Compound; Space group; Functional; Result
Hf2(PO4)2(SeO4); Cc; r2SCAN; theoretical density 4.33 g cm⁻³
Ba2Zr7O16; R-3; HSE06; "calculated lowest direct bandgap 5.66 eV; calculated energy gap including spin-orbit interaction 5.43 eV"
Nb2WGa2; P4/mbm; r2SCAN; "unscreened Drude plasma frequency ħω_p 2.77 eV; lowest unscreened intraband plasma energy over electric-field directions 2.46 eV; energy of the lowest-lying plasmon 19.75 eV; α_s (opaque sample) 44 %; T_vis of a 10 nm film 22 %; spectral width of the indefinite-permittivity range 0.00 eV"
FeNi4Pt; C2/m; HSE06; calculated band gap 0.00 eV
SrAu10Zn2; Fmmm; r2SCAN; formation enthalpy -0.29 eV/atom
UB12H12; P31c; r2SCAN; "maximum spin moment within an atomic sphere 2.98 μB; average spin splitting within 1 eV below the valence band maximum 0.001 eV; avg. spin splitting (CBM to CBM + 1 eV) 0.015 eV; energy difference E_non-AM − E_AM between the most stable non-altermagnetic and altermagnetic orders 1.3 meV per magnetic atom"
FrPdH2; Cmcm; r2SCAN; density of states at the Fermi level with spin-orbit coupling 0.15 per eV per atom
BiOF; R-3m; r2SCAN; "average Bader volume of Bi 17.8 Å³; average Bader volume of O 13.9 Å³; average Bader volume of F 14.4 Å³"
HfRu6P4; P-6m2; r2SCAN; "average Bader volume of Hf 13.1 Å³; average Bader volume of Ru 14.2 Å³; average Bader volume of P 12.9 Å³"
Lu2Ni12As7; P-6; r2SCAN; "lutetium 5d occupation number per atom 2.5; lutetium 4f occupation number per atom 14; mean energy of the filled lutetium 4f states measured from the Fermi level -5.27 eV; nickel 3d occupation number per atom 8.9; mean energy of the filled nickel 3d states measured from the Fermi level -2.17 eV; arsenic 4s occupation number per atom 1.6"
CsK2PuCl5; Immm; r²SCAN+rVV10; volume 34.4 Å³ per atom
TlBa2PrCu2O7; P4/mmm; r²SCAN+U; "thallium electric field gradient (V_zz) -57.2 ×10²¹ V/m²; η_Q(Tl) 0.00; barium electric field gradient (V_zz) -8.49 ×10²¹ V/m²; η_Q(Ba) 0.00; abs(C_Q) for Ba 48.4 MHz; Ba NQR frequency ν_NQR (highest line) 24.2 MHz"
Co2NiPtAl4; R-3m; r2SCAN; "Co magnetic moment 1.19 μB; Ni magnetic moment 0.36 μB; Pt magnetic moment 0.11 μB"
ZnMnTiS4; Imma; r2SCAN; ρλ along the worst axis 55.2 ×10⁻¹⁶ Ω m²
BaMg7Ag5; Imm2; r2SCAN; "average Bader volume of Ba 28.2 Å³; average Bader volume of Mg 11.2 Å³; average Bader volume of Ag 34.7 Å³"
CsCuInBr6; P1; r²SCAN+rVV10; formation enthalpy -1.03 eV/atom